When a zirconium-for-scandium substitution (Zr_Sc) in cubic Laves phase ScNi2 (1/8 substitution) is calculated with GGA-PBEsol, the electronic density of states near the Fermi level (within about 0.4 eV) is 0.788 states/eV per atom.
When La4Ag3Cu (space group P4/mmm, No. 123) is calculated with GGA-PBEsol, the electronic density of states near the Fermi level (within about 0.4 eV) is 1.077 states/eV per atom.
When a zinc-for-silver substitution (Zn_Ag) in La6AgGa (space group C2/m, No. 12) (1/4 substitution) is calculated with HSE, the electronic density of states near the Fermi level (within about 0.4 eV) is 1.054 states/eV per atom.
We ran DFT-LDA on neutral antisite titanium on the vanadium sublattice (Ti_V) (site 1 of 2) in TiV5Sb2 (space group P-4m2, No. 115) (32-atom host supercell) and found that its electronic density of states near the Fermi level (within about 0.4 eV) is 1.185 states/eV per atom.
We ran r²SCAN on CoPd2Ni (space group Cmmm, No. 65) (remark: doubtful: the cell isn't fully relaxed) and found that its electronic density of states near the Fermi level (within about 0.4 eV) is 0.840 states/eV per atom, its degree of spin polarisation around E_F is -68.96 % and its highest spin moment of any atom is 2.193 Bohr magnetons.
When a palladium-for-cobalt substitution (Pd_Co) in ScZrRuCo (space group F-43m, No. 216) (1/8 substitution) is calculated with GGA-PBEsol, the electronic density of states near the Fermi level (within about 0.4 eV) is 0.528 states/eV per atom, the degree of spin polarisation around E_F is 13.28 %, the net μ_spin per cell is 2.179 Bohr magnetons and the highest spin moment of any atom is 0.458 Bohr magnetons.
When TiTa2Mo6 (space group P-31m, No. 162) is calculated with GGA-PBEsol, the electronic density of states near the Fermi level (within about 0.4 eV) is 0.674 states/eV per atom.
We ran vdW-DF on a boron-for-carbon substitution (B_C) (next to 6 Ta) in Zr2Ta2MoC5 (space group Cm, No. 8) (1/15 substitution) and found that its electronic density of states near the Fermi level (within about 0.4 eV) is 0.315 states/eV per atom.
When TaNbC2 (space group P-1) is calculated with r2SCAN+D3(BJ)-ATM+SOC, the electronic density of states near the Fermi level (within about 0.4 eV) is 0.328 states/eV per atom.
When neutral antisite platinum on the iron sublattice (Pt_Fe) (next to 12 Fe and 2 Pt) in Fe8Pt (space group I4/mmm, No. 139) (27-atom host supercell) is calculated with r²SCAN, the electronic density of states near the Fermi level (within about 0.4 eV) is 0.553 states/eV per atom, the degree of spin polarisation around E_F is -54.58 %, the net μ_spin per cell is 65.25 Bohr magnetons and the highest spin moment of any atom is 2.998 Bohr magnetons.
When MgPt9Al2 (space group P4/mmm, No. 123) is calculated with r2SCAN+SOC, the electronic density of states near the Fermi level (within about 0.4 eV) is 0.630 states/eV per atom.
We ran OFR2 on Si substituting for Al (next to 2 Al and 6 Au) in La2Au7Al3 (space group P2/m) (1 in 6) and found that its electronic density of states near the Fermi level (within about 0.4 eV) is 0.435 states/eV per atom.
We ran r²SCAN on Hf2ZrVMn2Si4 (space group Cm, No. 8) and found that its electronic density of states near the Fermi level (within about 0.4 eV) is 0.665 states/eV per atom, its Voigt–Reuss–Hill shear modulus is 99.90 GPa, its Hill Young's modulus E_H is 250.7 GPa, its energy relative to the composition-weighted average of HfZrMnSi2 and HfVMnSi2 in their C2/m forms is 19.83 meV atom⁻¹, its Hill-averaged Poisson ratio is 0.255 and its polycrystalline longitudinal sound velocity is 6.207 km s⁻¹.
We ran GGA-PBEsol on Nb6Co5Rh (space group C2/m, No. 12) and found that its electronic density of states near the Fermi level (within about 0.4 eV) is 1.089 states/eV per atom.
We ran r²SCAN on a neutral Cr-on-Ti antisite (site 1 of 2) in Ti3CrN4 (space group Pmmm) (32-atom cell) and found that its electronic density of states near the Fermi level (within about 0.4 eV) is 0.384 states/eV per atom, its degree of spin polarisation around E_F is -1.26 %, its net μ_spin per cell is 11.09 Bohr magnetons and its highest spin moment of any atom is 2.393 Bohr magnetons.
We ran r²SCAN on a neutral interstitial boron atom (B_i) in Hf4Zr3N8 (space group C2/m, No. 12) (30-atom host supercell) and found that its electronic density of states near the Fermi level (within about 0.4 eV) is 0.250 states/eV per atom.